First-principles data

According to DFT (r2SCAN), Cd-substituted m-phase HfO2 (P21/c) with a Cd cation fraction of 6.25% and a compensating O-vacancy fraction of 3.12% (zero external stress, random alloy modelled by one Hf30Cd2O62 SQS) (remark: not checked against measurements) has a shortest lattice parameter of the pseudocubic cell of 5.135 Å, an intermediate axis length of the pseudocubic unit cell of 5.167 Å and a longest edge of the pseudocubic cell of 5.317 Å.

According to DFT (PBEsol), monoclinic (P21/c) Hf0.5Zr0.5O2 with La on 6.25% of the cation sites, compensating vacancies on 1.56% of the O sites and uncompensated vacancies on 1.56% of the O sites (stress-free, one quasi-random Hf15Zr15La2O62 cell) (remark: not checked against measurements) has a shortest lattice parameter of the pseudocubic cell of 5.122 Å, an intermediate axis length of the pseudocubic unit cell of 5.226 Å and a longest edge of the pseudocubic cell of 5.291 Å.

According to DFT-LDA, tetragonal P42/nmc Hf0.5Zr0.5O2 with V substituting 12.5% of the cation sites and N substituting 6.25% of the anion sites (zero external stress, random alloy modelled by one Hf14Zr14V4O60N4 SQS) (remark: not checked against measurements; the tetragonal cell is distorted, and is tetragonal only on average) has a shortest lattice parameter of the pseudocubic cell of 4.998 Å, an intermediate axis length of the pseudocubic unit cell of 5.007 Å and a longest edge of the pseudocubic cell of 5.149 Å.

According to DFT-LDA, ZrO2 + 6.25 at.% Lu + 6.25 at.% Nb (cation basis), orthorhombic Pbca, antipolar (zero external stress, random alloy modelled by one Zr28Lu2Nb2O64 SQS) (remark: not checked against measurements) has a shortest lattice parameter of the pseudocubic cell of 4.985 Å, an intermediate axis length of the pseudocubic unit cell of 5.032 Å and a longest edge of the pseudocubic cell of 5.208 Å.

According to DFT-LDA, antipolar orthorhombic (Pbca) ZrO2 with Y on 6.25% of the cation sites and compensating vacancies on 1.56% of the O sites (clamped to the polar phase's (001) plane at -2% biaxial strain, in its own lowest orientation, one quasi-random Zr30Y2O63 cell) (remark: not checked against measurements) has a shortest lattice parameter of the pseudocubic cell of 4.931 Å, an intermediate axis length of the pseudocubic unit cell of 5.116 Å and a longest edge of the pseudocubic cell of 5.232 Å.

According to DFT (r2SCAN), N-doped m-HfO2 (P21/c), 3.12% of anion sites substituted, with 1.56% compensating O vacancies (Hf32O61N2 supercell in its lowest-energy orientation, clamped to the -2% biaxially strained (111) plane of the polar phase) (remark: not checked against measurements; the monoclinic phase is strongly distorted) has a shortest lattice parameter of the pseudocubic cell of 5.041 Å, an intermediate axis length of the pseudocubic unit cell of 5.148 Å and a longest edge of the pseudocubic cell of 5.346 Å.

At the DFT-LDA level, monoclinic (P21/c) Hf0.5Zr0.5O2 with Al on 12.5% of the cation sites and F on 6.25% of the anion sites (stress-free, one quasi-random Hf14Zr14Al4O60F4 cell) (remark: not checked against measurements) shows a shortest lattice parameter of the pseudocubic cell of 5.032 Å, an intermediate axis length of the pseudocubic unit cell of 5.080 Å and a longest edge of the pseudocubic cell of 5.263 Å.

According to r2SCAN+rVV10, Al/F co-doped HfO2 (antipolar o-phase, Pbca, 12.5% Al on cation sites, 6.25% F on anion sites) (zero external stress, random alloy modelled by one Hf28Al4O60F4 SQS) (remark: not checked against measurements) has a shortest lattice parameter of the pseudocubic cell of 4.982 Å, an intermediate axis length of the pseudocubic unit cell of 5.020 Å and a longest edge of the pseudocubic cell of 5.206 Å.